Compound & Symmetry & Method & Magnetic moment [μB/atom] \\
\hline
RbCeO2F & P4/mmm & r²SCAN+rVV10 & 0.0 \\